| compound | symmetry | system | theory | remark | result |
|---|---|---|---|---|---|
| cobalt nickel silicide (CoNi2Si6) | P-3m1 | (10-10) facet, 6.6 Å thick layer | GGA-PBE | - | mean distance to the closest neighbouring atom 2.301 Å; slab thickness between the outermost nuclei 5.392 Å; closest atom–atom distance 2.247 Å |
| Li-Ag compound LiAg | P6_3/mmc | (10-10) facet, 5.1 Å thick layer | revPBE | doubtful: it includes the strain energy of another functional's geometry | γ_surf 0.5 J m-2 |